DFT results

DFT-PBEsol gives orthorhombic MgBa2Te3 (Pnma) (compare: mixture) a band gap in PBEsol of 1.42 eV.
DFT-PBEsol predicts that LiSiBO4 (I-4) (compare: elements) has a band gap in PBEsol of 6.49 eV.
DFT-PBEsol predicts that tetragonal SnAlNi6 (P4/mmm) (compare: elements) has a band gap in PBEsol of 0.00 eV.
DFT-PBEsol gives orthorhombic ZnTi3N (Cmcm) (compare: mixture) a band gap in PBEsol of 0.00 eV.
DFT-PBEsol predicts that trigonal Zr2HfC3 (P-3m1) (compare: mixture) has a band gap in PBEsol of 0.00 eV.